AM05 run on TiSiC₂ (R3m) finished: hole conductivity effective mass (directional harmonic mean) = 1.363 m0
vdW-DF2 run on diamond cubic Si finished: calculated Vickers hardness (empirical relation) = 9.207 GPa, polycrystalline longitudinal sound velocity = 8.483 km s⁻¹, polycrystalline shear wave velocity = 5.322 km s⁻¹, Debye temperature (elastic) = 625.9 K; vs measured: microindentation hardness = 1150 kgf/mm², or 11.28 GPa, longitudinal speed of sound = 8.43 km/s (approximate, anisotropic), transverse speed of sound = 5845 m/s (diamond, 298 K), Debye temperature = 640 K (diamond, 300 K)
GGA-PBEsol run on ScAlO₃ (C2/m), biaxially strained by +1.6% in the (001) plane, cell otherwise fixed finished: mean NN distance = 1.842 Å, minimum first-shell coordination distance d_min of Sc = 2.045 Å, maximum first-shell Sc–neighbour separation r_max = 2.202 Å
GGA-PBEsol run on Ba2NbSnO6 (P4/mmm), -0.75% biaxial strain in the (001) plane finished: calculated band gap = 0.0 eV
GGA-PBEsol run on Sc₂InN₃ (P3̄m1) finished: effective mass of electrons = 0.33 m0
r²SCAN run on CoCl₂, 2D slab (remark: without LO-TO splitting) finished: ω_max(Γ) = 264 cm-1
MACE-MPA-0 (machine-learned potential) run on ZrMoSi₄ (F222) finished: min. optical phonon freq. at Γ (imag. as negative) = 139.9 cm-1
r²SCAN run on BaHg (Pm3̄m), +2% isotropic strain within the (001) plane finished: cell volume per atom = 37 Å^3/atom